Calculated properties

| formula | theory | formation energy per atom [eV per atom] |
|---|---|---|
| half-Heusler NbRuSb | HSE06 | -0.66 |